Simulation summary

According to DFT-r2SCAN, 3C-SiC (F-43m) with S on 3.12% of the Si sites (1.5×10²¹ cm⁻³) (periodic array of neutral dopants, at the undoped r2SCAN lattice, site symmetry 3m) (remark: not checked against measurements) has a ⟨d_NN⟩ around S of 1.987 angstrom, a length of the shortest bond to sulfur of 1.807 angstrom, a maximum S–ligand bond length of 2.528 angstrom, an off-site displacement of the sulfur atom of 0.54 angstrom, a mean nearest-neighbour distance at the substitution site in the pristine host of 1.887 angstrom and a mean normal strain (ε_xx + ε_yy + ε_zz)/3 on freeing the cell of 0.094 %.

According to DFT-r2SCAN, InSb (F-43m) with S replacing 1.56% of the Sb atoms (2.3×10²⁰ cm⁻³) (neutral dopants periodically arranged on sites of -43m symmetry, undoped lattice constants from r2SCAN+rVV10) (remark: not checked against measurements) has a ⟨d_NN⟩ around S of 2.703 angstrom, an off-site displacement of the sulfur atom of 0.00 angstrom and a mean nearest-neighbour distance at the substitution site in the pristine host of 2.824 angstrom.